Simulation summary

crystal	symmetry	case	theory	remark	result
Ge	-	substitutional Hf atom (Hf_Ge), in its lowest form at each charge	HSE06	-	hydrostatic strain-induced shift in formation energy for charge state q = 0 at ΔV/V = -1.5% 104 meV; hydrostatic strain-induced shift in formation energy for charge state q = 0 at ΔV/V = +1.5% -101 meV; change in defect formation energy at -2% biaxial strain in the (001) plane for charge state 0 156 meV; change in defect formation energy at +2% biaxial strain in the (001) plane for charge state 0 -192 meV; change in defect formation energy at -1% strain under uniaxial stress along [110], charge state 0 39 meV; change in defect formation energy at +1% strain under uniaxial stress along [110], charge state 0 -48 meV
hcp Ru	P63/mmc	Sn on Ru's site	PBEsol	this method missed its lab check	ΔE^f (hydrostatic, ΔV/V0 = -1.5%) 189 meV; ΔE^f (hydrostatic, ΔV/V0 = +1.5%) -186 meV; ΔEf at -2% biaxial strain in the (001) plane 271 meV; ΔEf at +2% biaxial strain in the (001) plane -270 meV; strain-induced shift in formation energy, uniaxial stress along [100], ε = -1% 46 meV; strain-induced shift in formation energy, uniaxial stress along [100], ε = +1% -51 meV
4H-SiC	-	As substituting for Si adjacent to interstitial F (As_Si–F_i), in its lowest form at each charge	HSE06	not checked against measurements	hydrostatic strain-induced shift in formation energy for charge state q = 0 at ΔV/V = -1.5% 228 meV; hydrostatic strain-induced shift in formation energy for charge state q = 0 at ΔV/V = +1.5% -220 meV; change in defect formation energy at -2% biaxial strain in the (001) plane for charge state 0 528 meV; change in defect formation energy at +2% biaxial strain in the (001) plane for charge state 0 -506 meV; E_form(ε = -1%) − E_form(ε = 0), uniaxial σ ∥ [100], q = 0, lowest-energy orientation 95 meV; E_form(ε = +1%) − E_form(ε = 0), uniaxial σ ∥ [100], q = 0, lowest-energy orientation -105 meV
B20 CoSi	-	Hf substituting for Co (Hf_Co)	PBEsol	not checked against measurements	ΔE^f (hydrostatic, ΔV/V0 = -1.5%) 362 meV; ΔE^f (hydrostatic, ΔV/V0 = +1.5%) -350 meV; ΔEf at -2% biaxial strain in the (001) plane 604 meV; ΔEf at +2% biaxial strain in the (001) plane -548 meV; strain-induced shift in formation energy, uniaxial stress along [100], ε = -1% 106 meV; strain-induced shift in formation energy, uniaxial stress along [100], ε = +1% -101 meV
W	-	substitutional Sb atom (Sb_W)	PBEsol	this method missed its lab check	ΔE^f (hydrostatic, ΔV/V0 = -1.5%) 100 meV; ΔE^f (hydrostatic, ΔV/V0 = +1.5%) -103 meV; ΔEf at -2% biaxial strain in the (110) plane 134 meV; ΔEf at +2% biaxial strain in the (110) plane -185 meV; strain-induced shift in formation energy, uniaxial stress along [100], ε = -1% 20 meV; strain-induced shift in formation energy, uniaxial stress along [100], ε = +1% -40 meV
rhombohedral LaAlO3	R-3c	N on O's site, in its lowest form at each charge	HSE06	rough, as the host's stress is far from linear; the supercell may bias an open shell's anisotropy; not checked against measurements	hydrostatic strain-induced shift in formation energy for charge state q = 0 at ΔV/V = -1.5% 46 meV; hydrostatic strain-induced shift in formation energy for charge state q = 0 at ΔV/V = +1.5% -46 meV; change in defect formation energy at +2% biaxial strain in the (001) plane for charge state 0 -119 meV; E_form(ε = -1%) − E_form(ε = 0), uniaxial σ ∥ [100], q = 0, lowest-energy orientation -23 meV; E_form(ε = +1%) − E_form(ε = 0), uniaxial σ ∥ [100], q = 0, lowest-energy orientation -45 meV
β-Ga2O3	C2/m	Br substituting for O (Br_O), in its lowest form at each charge	HSE06	not checked against measurements	formation energy change ΔE_form at the VBM for defect charge +1 and a -1.5% hydrostatic change in cell volume 228 meV; formation energy change ΔE_form at the VBM for defect charge +1 and a +1.5% hydrostatic change in cell volume -223 meV; strain-induced shift in formation energy under -2% in-plane biaxial strain on (001), q = +1, EF = E_VBM 307 meV; strain-induced shift in formation energy under +2% in-plane biaxial strain on (001), q = +1, EF = E_VBM -178 meV; formation energy relative to the unstrained crystal at -1% strain under [100] uniaxial stress, charge +1, Fermi energy at the valence band edge 20 meV; formation energy relative to the unstrained crystal at +1% strain under [100] uniaxial stress, charge +1, Fermi energy at the valence band edge -18 meV
zinc blende Si0.5Ge0.5	F-43m	Rh substituting for Si (Rh_Si), an ordered alloy, in its lowest form at each charge	HSE06	the same atoms are lower as another defect; not checked against measurements	hydrostatic strain-induced shift in formation energy for charge state q = 0 at ΔV/V = -1.5% -12 meV; hydrostatic strain-induced shift in formation energy for charge state q = 0 at ΔV/V = +1.5% 11 meV; change in defect formation energy at -2% biaxial strain in the (001) plane, most favorable orientation, charge state 0 -165 meV; change in defect formation energy at +2% biaxial strain in the (001) plane, most favorable orientation, charge state 0 -68 meV; E_form(ε = -1%) − E_form(ε = 0), uniaxial σ ∥ [110], q = 0, lowest-energy orientation -35 meV; E_form(ε = +1%) − E_form(ε = 0), uniaxial σ ∥ [110], q = 0, lowest-energy orientation -61 meV
cubic diamond (C)	-	substitutional B atom adjacent to a substitutional Mg atom (B_C–Mg_C), in its lowest form at each charge	HSE06	-	hydrostatic strain-induced shift in formation energy for charge state q = 0 at ΔV/V = -1.5% 477 meV; hydrostatic strain-induced shift in formation energy for charge state q = 0 at ΔV/V = +1.5% -472 meV; change in defect formation energy at -2% biaxial strain in the (001) plane, most favorable orientation, charge state 0 958 meV; change in defect formation energy at +2% biaxial strain in the (001) plane, most favorable orientation, charge state 0 -1238 meV; E_form(ε = -1%) − E_form(ε = 0), uniaxial σ ∥ [110], q = 0, lowest-energy orientation 240 meV; E_form(ε = +1%) − E_form(ε = 0), uniaxial σ ∥ [110], q = 0, lowest-energy orientation -350 meV
monoclinic HfO2	-	C substituting for O adjacent to interstitial Li (C_O–Li_i), in its lowest form at each charge	HSE06	not checked against measurements	formation energy change ΔE_form at the VBM for defect charge -1 and a -1.5% hydrostatic change in cell volume 192 meV; formation energy change ΔE_form at the VBM for defect charge -1 and a +1.5% hydrostatic change in cell volume -163 meV; strain-induced shift in formation energy under -2% in-plane biaxial strain on (001), q = -1, EF = E_VBM 374 meV; strain-induced shift in formation energy under +2% in-plane biaxial strain on (001), q = -1, EF = E_VBM -303 meV; formation energy relative to the unstrained crystal at -1% strain under [100] uniaxial stress, charge -1, Fermi energy at the valence band edge 133 meV; formation energy relative to the unstrained crystal at +1% strain under [100] uniaxial stress, charge -1, Fermi energy at the valence band edge -126 meV
monoclinic InGaZnO4	P2/m	Sn substituting for Ga adjacent to a Ga vacancy (Sn_Ga–V_Ga), with its cations ordered, in its lowest form at each charge	HSE06	not checked against measurements	formation energy change ΔE_form at the VBM for defect charge -2 and a -1.5% hydrostatic change in cell volume 174 meV; formation energy change ΔE_form at the VBM for defect charge -2 and a +1.5% hydrostatic change in cell volume -202 meV; strain-induced shift in formation energy under -2% in-plane biaxial strain on (001), q = -2, EF = E_VBM 487 meV; strain-induced shift in formation energy under +2% in-plane biaxial strain on (001), q = -2, EF = E_VBM -531 meV; formation energy relative to the unstrained crystal at -1% strain under [100] uniaxial stress, charge -2, Fermi energy at the valence band edge 41 meV; formation energy relative to the unstrained crystal at +1% strain under [100] uniaxial stress, charge -2, Fermi energy at the valence band edge -47 meV
Si2N2O	Cmc21	Co on Si's site, in its lowest form at each charge	HSE06	the supercell may bias an open shell's anisotropy; not checked against measurements	formation energy change ΔE_form at the VBM for defect charge -1 and a -1.5% hydrostatic change in cell volume 132 meV; formation energy change ΔE_form at the VBM for defect charge -1 and a +1.5% hydrostatic change in cell volume -138 meV; strain-induced shift in formation energy under -2% in-plane biaxial strain on (001), q = -1, EF = E_VBM 296 meV; strain-induced shift in formation energy under +2% in-plane biaxial strain on (001), q = -1, EF = E_VBM -362 meV; formation energy relative to the unstrained crystal at -1% strain under [100] uniaxial stress, charge -1, Fermi energy at the valence band edge 89 meV; formation energy relative to the unstrained crystal at +1% strain under [100] uniaxial stress, charge -1, Fermi energy at the valence band edge -98 meV
GaN	-	Ti substituting for Ga (Ti_Ga), in its lowest form at each charge	HSE06	not checked against measurements	formation energy change ΔE_form at the VBM for defect charge +1 and a -1.5% hydrostatic change in cell volume 32 meV; formation energy change ΔE_form at the VBM for defect charge +1 and a +1.5% hydrostatic change in cell volume -30 meV; strain-induced shift in formation energy under -2% in-plane biaxial strain on (001), q = +1, EF = E_VBM 156 meV; strain-induced shift in formation energy under +2% in-plane biaxial strain on (001), q = +1, EF = E_VBM -28 meV; formation enthalpy change of the defect in charge state +1 with uniaxial loading along [100] to -1% strain, preferred orientation, Fermi energy at the valence-band edge 63 meV; formation enthalpy change of the defect in charge state +1 with uniaxial loading along [100] to +1% strain, preferred orientation, Fermi energy at the valence-band edge 8 meV
Si	-	interstitial Mg (Mg_i), in its lowest form at each charge	HSE06	-	formation energy change ΔE_form at the VBM for defect charge +1 and a -1.5% hydrostatic change in cell volume 114 meV; formation energy change ΔE_form at the VBM for defect charge +1 and a +1.5% hydrostatic change in cell volume -111 meV; strain-induced shift in formation energy under -2% in-plane biaxial strain on (001), q = +1, EF = E_VBM 232 meV; strain-induced shift in formation energy under +2% in-plane biaxial strain on (001), q = +1, EF = E_VBM -103 meV; formation energy relative to the unstrained crystal at -1% strain under [110] uniaxial stress, charge +1, Fermi energy at the valence band edge 108 meV; formation energy relative to the unstrained crystal at +1% strain under [110] uniaxial stress, charge +1, Fermi energy at the valence band edge -32 meV
m-ZrO2	-	N substituting for O adjacent to interstitial H (N_O–H_i), in its lowest form at each charge	HSE06	the pair may not be bound; not checked against measurements	formation energy change ΔE_form at the VBM for defect charge -2 and a -1.5% hydrostatic change in cell volume 118 meV; formation energy change ΔE_form at the VBM for defect charge -2 and a +1.5% hydrostatic change in cell volume -73 meV; strain-induced shift in formation energy under +2% in-plane biaxial strain on (001), q = -2, EF = E_VBM -311 meV; formation energy relative to the unstrained crystal at -1% strain under [100] uniaxial stress, charge -2, Fermi energy at the valence band edge 131 meV; formation energy relative to the unstrained crystal at +1% strain under [100] uniaxial stress, charge -2, Fermi energy at the valence band edge -123 meV
C54-TiSi2	-	N substituting for Si (N_Si)	PBEsol	not checked against measurements	ΔE^f (hydrostatic, ΔV/V0 = -1.5%) -90 meV; ΔE^f (hydrostatic, ΔV/V0 = +1.5%) 80 meV; ΔEf at -2% biaxial strain in the (001) plane -184 meV; ΔEf at +2% biaxial strain in the (001) plane 78 meV; strain-induced shift in formation energy, uniaxial stress along [100], ε = -1% -26 meV; strain-induced shift in formation energy, uniaxial stress along [100], ε = +1% 12 meV